Al4Nb [Cmcm, #63], start: r²SCAN by G₀W₀@r²SCAN => G0W0 electron lifetime at 2 eV 7.2 fs, G0W0 electron inelastic scattering length at 2 eV 3.1 nm, G0W0 hole lifetime at 2 eV 8.5 fs, G0W0 hole inelastic mean free path at 2 eV 3.7 nm, G0W0 electron inelastic scattering length at 5 eV 1.0 nm
Cu2In3Sn [R3m] by G₀W₀@r²SCAN => G0W0 electron lifetime at 2 eV 16.1 fs, G0W0 electron inelastic scattering length at 2 eV 20.6 nm, G0W0 electron inelastic scattering length at 5 eV 3.5 nm, G0W0 hole lifetime at 2 eV 11.3 fs, G0W0 hole inelastic mean free path at 2 eV 9.1 nm
WTa [Imma, #74] by G₀W₀@r²SCAN => G0W0 electron lifetime at 2 eV 14.0 fs, G0W0 electron inelastic scattering length at 2 eV 10.5 nm, G0W0 electron inelastic scattering length at 5 eV 1.1 nm, G0W0 hole lifetime at 2 eV 5.4 fs, G0W0 hole inelastic mean free path at 2 eV 1.8 nm
Ge3As2 [R-3m] by G₀W₀@r²SCAN => G0W0 electron lifetime at 2 eV 11.6 fs, G0W0 electron inelastic scattering length at 2 eV 18.8 nm, G0W0 electron inelastic scattering length at 5 eV 3.9 nm, G0W0 hole lifetime at 2 eV 13.1 fs, G0W0 hole inelastic mean free path at 2 eV 13.8 nm
Po2Te [P3112, #151] by G₀W₀@r²SCAN => G0W0 electron lifetime at 2 eV 9.3 fs, G0W0 electron inelastic scattering length at 2 eV 7.8 nm, G0W0 electron inelastic scattering length at 5 eV 5.4 nm, G0W0 hole lifetime at 2 eV 10.0 fs, G0W0 hole inelastic mean free path at 2 eV 9.3 nm
Mo3V4 [R-3, #148], start: r²SCAN by G₀W₀@r²SCAN => G0W0 electron lifetime at 2 eV 9.1 fs, G0W0 electron inelastic scattering length at 2 eV 3.2 nm, G0W0 hole lifetime at 2 eV 4.6 fs, G0W0 hole inelastic mean free path at 2 eV 0.8 nm, G0W0 electron inelastic scattering length at 5 eV 0.8 nm
Au4Sb3 [R-3m, #166], start: r²SCAN by G₀W₀@r²SCAN => G0W0 electron lifetime at 2 eV 7.6 fs, G0W0 electron inelastic scattering length at 2 eV 8.2 nm, G0W0 hole lifetime at 2 eV 9.2 fs, G0W0 hole inelastic mean free path at 2 eV 8.7 nm, G0W0 electron inelastic scattering length at 5 eV 2.7 nm
rock-salt ZrC [Fm-3m, #225] by G₀W₀@r²SCAN => G0W0 electron lifetime at 2 eV 14.4 fs, G0W0 electron inelastic scattering length at 2 eV 13.9 nm, G0W0 electron inelastic scattering length at 5 eV 2.3 nm, G0W0 hole lifetime at 2 eV 12.0 fs, G0W0 hole inelastic mean free path at 2 eV 5.2 nm
As3Te4 [R-3m, #166], start: r²SCAN by G₀W₀@r²SCAN => G0W0 electron lifetime at 2 eV 6.9 fs, G0W0 electron inelastic scattering length at 2 eV 6.9 nm, G0W0 hole lifetime at 2 eV 12.5 fs, G0W0 hole inelastic mean free path at 2 eV 12.7 nm, G0W0 electron inelastic scattering length at 5 eV 2.3 nm
AlW3 [Fm-3m, #225] by G₀W₀@r²SCAN => G0W0 electron lifetime at 2 eV 10.0 fs, G0W0 electron inelastic scattering length at 2 eV 5.4 nm, G0W0 electron inelastic scattering length at 5 eV 1.2 nm, G0W0 hole lifetime at 2 eV 5.4 fs, G0W0 hole inelastic mean free path at 2 eV 2.0 nm
In3Te2Se2 [C2/m] by G₀W₀@r²SCAN => G0W0 electron lifetime at 2 eV 5.8 fs, G0W0 electron inelastic scattering length at 2 eV 2.4 nm, G0W0 electron inelastic scattering length at 5 eV 1.7 nm, G0W0 hole lifetime at 2 eV 7.0 fs, G0W0 hole inelastic mean free path at 2 eV 3.3 nm
Pd3Se4 [C2/m, #12], start: r²SCAN by G₀W₀@r²SCAN => G0W0 electron lifetime at 2 eV 2.6 fs, G0W0 electron inelastic scattering length at 2 eV 0.8 nm, G0W0 hole lifetime at 2 eV 5.3 fs, G0W0 hole inelastic mean free path at 2 eV 1.5 nm, G0W0 electron inelastic scattering length at 5 eV 2.4 nm